Simulation summary

formula	space group	case	theory	result	experimental value
RbKBaSrCl6	R3, #146	-	PBEsol	static dielectric constant ε0 5.9	-
Ti2Ru3Sb2	R3m, #160	-	HSE06	lowest zone-centre optic mode frequency (negative when imaginary) 124.6 cm⁻¹	-
Ti6AgTe2	P-62m, #189	-	PET-OMAD-S (machine-learned potential)	lowest zone-centre optic mode frequency (negative when imaginary) 88.03 cm⁻¹	-
Nb4AlSiC2	P-6m2	-	HSE06	average DOS within approximately ±0.2 eV of the Fermi level 0.258 states/eV per atom	-
In2Al2PAs3	R3m, #160	[1-100], [11-20] shear strain component = +1.12%	r2SCAN	lowest zone-centre optic mode frequency (negative when imaginary) 44.77 cm⁻¹	-
SnSi7	Pmm2, #25	at 1 GPa	HSE06	calculated Eg 0.82 eV	-
orthorhombic lanthanum yttrium oxide	Pnma, #62	-	r2SCAN+D3(BJ)-ATM	static dielectric constant ε0 38.4	LaYO3 (Pnma): static permittivity = 29 (film, La2O3 and Y2O3 combined 1:1)
GaSb3SeTe5	Pm, #6	-	r2SCAN+rVV10	lowest zone-centre optic mode frequency (negative when imaginary) 18.20 cm⁻¹	-
CaZnPH	R-3m, #166	-	PBEsol+D3(BJ)	V/N 15.6 Å3/atom	-
ZrRhCuSn	F-43m, #216	-	PBEsol	elastic stiffness coefficient c44 67.83 GPa; ν (Hill average) 0.416	-
AlInSi2O7	C2, #5	-	AM05	⟨ε∞⟩ 3.310; direction-averaged n(0) 1.819	-
Ag2CuRu	P4mm, #99	-	PBEsol	lowest zone-centre optic mode frequency (negative when imaginary) 85.78 cm⁻¹	-